Calculated properties

MgRhBi (F4̄3m, #216) was studied in r²SCAN, where its shear modulus μ equals 31.2 GPa, its Young's modulus (Y) equals 84.1 GPa, its Poisson's ratio σ equals 0.35, its crystallographic density D_x equals 8.70 g/cm^3, its modulus of hydrostatic compression equals 91.8 GPa and its A_U equals 0.00. Within r²SCAN, CaAlSi2 (P-3m1) is found to have a minimum Si–Si interatomic distance of 2.46 Å, a closest Al–Si contact distance of 2.47 Å and a closest Ca–Si contact distance of 3.01 Å. VClF (C2/m, #12) was studied in r²SCAN+U+rVV10 shifted to the HSE06 gap, where its n(0) equals 1.76, its electronic part of the relative permittivity (ε_el) equals 3.10, its optical constant n at 589 nm equals 1.79, its zero-frequency electronic birefringence Δn(0) equals 0.056, its birefringence at a wavelength of 589 nm equals 0.064 and its V_d equals 43. Y₂RhB₁₀ (Pbam, #55) was studied in r²SCAN, where its average imaginary part of the interband relative permittivity (800–2500 nm) equals 12.